Simulation summary

When L12 Pd3Ti is calculated with HSE06 hybrid DFT, the calculated band-gap energy is 0.00 eV.

When a neutral Sn-on-Nb antisite (site 1 of 2) in Nb4ZnSnC2 in P-6m2 (32-atom cell) is calculated with r2SCAN+D3(BJ)-ATM, the N(E) within ~0.4 eV of E_F is 0.490 states/eV per atom.